Computed values

Bi(C2O4)F in No. 12 by DFT-r2SCAN (remark: without LO-TO splitting) → top zone-centre optical mode 1658 cm-1